{"formula": "Ga4Pt2Sr", "sg": "Pnma, no. 62", "xc": "r²SCAN", "states at the Fermi level [per eV per atom]": 0.37}
{"formula": "RuMn8Nb3", "sg": "P3m1, no. 156", "xc": "r²SCAN", "states at the Fermi level [per eV per atom]": 0.58}
{"formula": "Sc3MnTl3S8", "sg": "R-3m, no. 166", "xc": "r²SCAN", "states at the Fermi level [per eV per atom]": 0.026}
{"formula": "CuIrB", "sg": "Fdd2, no. 43", "xc": "r²SCAN", "states at the Fermi level [per eV per atom]": 0.16}
{"formula": "Zn3CaSr2", "sg": "P4/mmm, no. 123", "xc": "r²SCAN", "states at the Fermi level [per eV per atom]": 0.69}
{"formula": "Cu3Y4Sb8", "sg": "I-42m, no. 121", "xc": "r²SCAN", "states at the Fermi level [per eV per atom]": 0.28}
{"formula": "Tm2Mn12P7", "sg": "P-6", "xc": "r²SCAN", "states at the Fermi level [per eV per atom]": 0.55}
{"formula": "Bi2ZnTi5", "sg": "I4/mcm, no. 140", "xc": "r²SCAN", "states at the Fermi level [per eV per atom]": 0.63}
{"formula": "Al2Ba3Ge4", "sg": "C2/m, no. 12", "xc": "r²SCAN", "states at the Fermi level [per eV per atom]": 0.52}
{"formula": "InIrGd4", "sg": "F-43m, no. 216", "xc": "r²SCAN", "states at the Fermi level [per eV per atom]": 0.72}
{"formula": "Sn2IrHf6", "sg": "P-62m, no. 189", "xc": "r²SCAN", "states at the Fermi level [per eV per atom]": 0.63}
{"formula": "Al4Zn4Ag3", "sg": "P-1, no. 2", "xc": "r²SCAN", "states at the Fermi level [per eV per atom]": 0.29}